Simulation summary

At the DD-PBE0 on HSE06 geometries level, a defect pair of antisite gallium on the arsenic sublattice and a silicon substitutional on arsenic in ZB GaAs (charge 0, spin 1/2, about C1 symmetry, nucleus: As with 4 Ga at 2.45 to 2.47 Å, 4.04 Å from the atom with the most spin) (remark: sensitive to the k-mesh; the isotropic part lacks core polarization) shows an isotropic hyperfine coupling to arsenic-75 of 25.4 MHz and an axial hyperfine interaction parameter b for ⁷⁵As (where A∥ = a + 2b) of 22.1 MHz.